First-principles data

The reaction Hf-N + HCl → Hf-Cl + H-N of one molecule with one Hf-N bond in amorphous Hf2Si2O5N2 (at one 2.17 Å bond picked as typical, with the attacked Hf bonded to 3 N and 5 O, and the leaving N to 1 Si and 3 Hf at angles of 90°, 109° and 125° to the bond) was studied in r2SCAN+rVV10 (remark: this method missed its lab check on reaction energies; a learned potential made the glass; other bonds change too; the search is unsure in glasses with a metal; the molecule falls apart with no barrier; the attacked bond doesn't fully break), where its free energy of reaction (each gas at 1 bar, 25 °C) equals 2.11 eV, its free energy of reaction (each gas at 1 bar, 400 °C) equals 2.73 eV and its free energy of reaction (each gas at 1 bar, 900 °C) equals 3.55 eV.
gaseous TeH(hmds) (name: (bis(trimethylsilyl)amido)hydridotellurium) was studied in G0W0@ωB97X-D3(BJ)//ωB97X-D3(BJ), where its binding energy of occupied level 1 (counted from the highest, with levels of like energy grouped) equals 8.0 eV.
the removal of one chlorine atom from an isolated TiCl4(PH3) molecule to leave TiCl3(PH3) was studied in CCSD(T)//ωB97X-D3(BJ) (remark: not checked against measurements; some of this molecule's thresholds have a large triples correction), where its bond dissociation energy at 0 K equals 3.41 eV.
A C atom (in C4H9O2Sb; bonded to 3 H and C; one of 2 alike) of the adsorbed product of the step O-Sb(OEt)2* + H → O-Sb(OEt)(OCHMe)* + H2 (earlier: Sb(OEt)3 binds at O-H and loses OEt as EtOH) on α-cristobalite SiO2(101) slab with single (Q3) silanols at a coverage of 4.9 nm⁻² (adsorbate coverage of 0.61 per nm²) was studied in r2SCAN on r2SCAN+rVV10 geometries (remark: the product may have lower forms), where its Bader charge of C (ground state) equals 0.02 e and its range of the initial-state C 1s shifts over the like atoms (highest less lowest) equals 0.16 eV.
Within DFT-HSE06, a nearest-neighbor Al_Ga–v_O pair in beta-Ga2O3 (Ga site with 6 O neighbours at a mean 2.00 Å and O site with 3 Ga neighbours at a mean 1.87 Å, magnetic moment 1 μ_B at q = +1 and 0 μ_B at q = 0, metastable configuration at q = +1) (remark: one charge is never the lowest (negative U); the pair isn't bound at some charges) is found to have a transition level above valence band (+1/0) of 2.02 eV and a transition level below conduction band (+1/0) of 2.19 eV.
TMGa on the bare IrO2(110) surface (undissociated, 0.83 molecules/nm²) was studied in rev-vdW-DF2 (remark: the same calculation in r2SCAN+rVV10 missed its lab check; distant slab atoms move, so it may depend on the cell's size; the thin slab distorts; at best metastable, as a reacted form is lower in r2SCAN+rVV10), where its adsorption energy (negative if bound) equals -1.86 eV.
The reaction O-H* + Si2Cl6 → O-Si(SiCl3)Cl2* + HCl (first ligand exchange; SiCl3 = trichlorosilyl) on OH-saturated 4H-SiC(0001) surface, one OH per top Si (A_cell = 0.98 nm²) was studied in RPBE//r2SCAN+rVV10 (remark: not checked against measurements; on the hexagonally stacked one of this polytype's two terraces), where its adsorption energy before reaction (negative if bound) equals 0.36 eV, its reaction energy (from the separated reactants to the separated products) equals 1.18 eV, its reaction energy (from the separated reactants to the separated products, at the best site found) equals 1.04 eV, its reaction energy (from the separated reactants to the adsorbed products, before desorption) equals 1.40 eV and its desorption energy of the gaseous product equals -0.22 eV.
gaseous La(NH2)(OEt)2 (name: amidodiethoxolanthanum) was studied in ωB97M-V//ωB97X-D3(BJ), where its change in the cation's energy on relaxing from the neutral's geometry equals -0.92 eV and its change in the anion's energy on relaxing from the neutral's geometry equals -0.06 eV.
Within LAK on r2SCAN geometries, an In atom (bonded to 4 O and 1 H; to 5 O without the defect; 1.89 Å from the defect) at an O vacancy with one H 2.6 Å away (charge +1; as H on metal; the missing O was bonded to 1 In and 3 Zn; the metals nearest to the vacant site are Zn at 2.4 Å, Zn at 2.6 Å, Zn at 2.7 Å, In at 2.9 Å and Zn at 3.1 Å) in amorphous In-Zn oxide (In:Zn = 1:5) (remark: such values missed their lab check, which had only other elements; a learned potential made the glass; includes a lasting rearrangement of the glass) is found to have a quadrupole coupling C_Q of ¹¹⁵In of 195 MHz.
Within DFT-r2SCAN, a nearest-neighbor v_Y–H_i pair in cubic Y2O3 (charge -2, C1 symmetry, atom: the defect's H, with 1 O as neighbours) is found to have a single-atom (Einstein) wavenumber (stiffest axis, with all other atoms held) of 3472 cm-1, a single-atom (Einstein) wavenumber (middle axis, with all other atoms held) of 804 cm-1 and a single-atom (Einstein) wavenumber (softest axis, with all other atoms held) of 599 cm-1.
cobalt interstitial in amorphous Hf2Si2O5N2 (charge state +3, E_F at midgap, averaged over the lowest-energy site of each cell) was studied in DFT-r2SCAN (remark: not checked against measurements; a learned potential made the glass; charge or spin leaves the guest in some cells), where its solution energy (against bulk Co) equals 2.99 eV and its solution energy (against a free Co atom) equals -1.64 eV.
A nearest-neighbor Cd_Ga–P_N pair in wurtzite GaN (charge 0, spin 1/2, about Cs symmetry, nucleus: Ga with 3 N at 1.92 to 1.94 Å and 1 P at 2.22 Å, 2.22 Å from the atom with the most spin, mean of 2 alike) was studied in r2SCAN on HSE06 geometries (remark: the isotropic part lacks core polarization; in a test radical the isotropic part was over 25% off the all-electron value), where its isotropic ⁶⁹Ga hyperfine coupling a equals -53.2 MHz and its axial ⁶⁹Ga hyperfine coupling b (A∥ = a + 2b) equals 1.04 MHz.
Within r2SCAN+rVV10, the band of the C-H stretch of CH3 bonded to Si (the higher in wavenumber of 2 such; one mode per cell) at the reacting site after the step SiMe3(NMe2) → SiMe3* + NMe2* on bare (0001) facet of β-phase Si3N4 (1.5 nm² per periodic cell) (remark: the product may have lower forms) is found to have a mean length of the stretching bonds of 1.089 Å and a Cartesian force constant between the bond's two atoms (along the bond) of 31.2 eV/Å².
The reaction In-O + HBr → In-Br + H-O of one molecule with one In-O bond in non-crystalline InGaZnO4 (one 2.07 Å In–O bond selected for low product energy, attacked In with 6 O neighbours, leaving O with 1 Ga and 2 In neighbours at 98° and 159° to the bond) was studied in rev-vdW-DF2 on r2SCAN+rVV10 geometries (remark: the same calculation in r2SCAN+rVV10 missed its lab check on reaction energies; a learned potential made the glass; other bonds change too; the search is unsure in glasses with a metal; the molecule falls apart with no barrier), where its reaction energy (from the free gas and the empty glass, negative if favourable) equals -0.18 eV.
Within r2SCAN+rVV10, a free-standing (0001) film of 6 cation layers cut from hexagonal (P-3m1) La2O3 (indexed on a 3.9 × 3.9 × 6.1 Å cell, 2×2 cell, bare) (remark: not checked against measurements; the k-mesh can miss a band edge) is found to have an ionisation energy (mean of both faces) of 5.73 eV, an electron affinity (mean of both faces) of 1.34 eV and a theoretical band gap (counting any surface states) of 4.39 eV.
The reaction Ga(C2H5)* + 2 F* → Ga vacancy + GaF2(C2H5)(g) at a top Ga atom (originally bonded to 6 F) on six-coordinated surface site of GaF3(01-12) (2.01 nm² slab cell) was studied in ωB97M-V//r2SCAN+rVV10 (remark: not checked against measurements; a state may be metastable), where its desorption energy of the etch product equals 4.22 eV.